Crystal, Case, Functional, Si-Br distance at the transition state (a bond that the reaction forms) [Å], Si-H distance at the transition state (a bond that the reaction forms) [Å], Br-H distance at the transition state (a bond that the reaction breaks) [Å], Si-Si distance at the transition state (a bond that the reaction breaks) [Å], Lower bound on the transition state's imaginary frequency [cm-1]
Si(110) surface with each topmost Si atom bonded to one H atom, "etch step (*Si)(*SiH)SiBr2 + HBr(g) → (*Si)SiBr3 + *SiH2 (HBr breaking the Si-Si chain bond; once the site has reacted with 1 HBr), 1.25 nm² surface cell", r2SCAN+rVV10, 3.06, 1.68, 2.10, 2.80, 444